Computed values

reaction Rh(EtCp)(cod)* → Rh(cyclo[CCH2CH2CHCHCH2CH2CH])(EtCp)* + H* on Rh(100), cod: 1,5-cyclooctadiene / harmonic transition-state theory on rev-vdW-DF2 (remark: this method missed its lab check on barriers; the path may rise further; only an estimate, as no saddle converged; further bonds break past the saddle) / log10 of the reaction probability per collision from the gas (300 °C) 0.0
H2O(a) → OH(a) + H(a) on Ru(0001) precovered with 1.3 1,5-COD/nm², 1.59 nm² cell, cod: 1,5-cyclooctadiene / harmonic transition-state theory on RPBE//rev-vdW-DF2 (remark: any barrier to entering the layer is left out) / log10 of the reaction probability per collision from the gas (300 °C, if the layer doesn't block it) -7.3
SiH3Cl* dissociation into SiH3* and Cl* on Si-terminated Mo3Si(110) with 17.0 preadsorbed O atoms per nm², 1.35 nm² cell / harmonic transition-state theory on rev-vdW-DF2 (remark: this method missed its lab check on clean surfaces' barriers; the layer has a lower arrangement that the search missed; the barrier may be too high, as the path starts above the reactants' lowest state; the surface itself rearranges; counts from the reactant's rearranged layer; the top may be too high, as its layer is in a higher form than the reactant's; the search may have missed a lower arrangement of the layer; may include a further rebuilding of the surface) / log10 of the reaction probability per collision from the gas (300 °C, if the layer doesn't block it) -26.5
the reaction HCOOH* → HCO* + OH* on Ir(111) precovered with 1.2 (EtCp) per nm², 1.61 nm² cell / harmonic transition-state theory on RPBE//rev-vdW-DF2 (remark: any barrier to entering the layer is left out) / log10 of the reaction probability per collision from the gas (300 °C, if the layer doesn't block it) -11.3